Simulation summary

HSE06 gives BAl4PSb2As2 (Pm) a calculated band gap of 0.47 eV.